Computed values

DFT-LDA run on SrPt₂ (#227) finished: density of states within about 0.4 eV of the Fermi level = 0.557 states/eV per atom
GGA-PBE run on HfTaNb₂N₄ (#156), S(N) defect (next to 3 Hf and 3 Nb), substituted fraction x = 1/16 finished: density of states within about 0.4 eV of the Fermi level = 0.259 states/eV per atom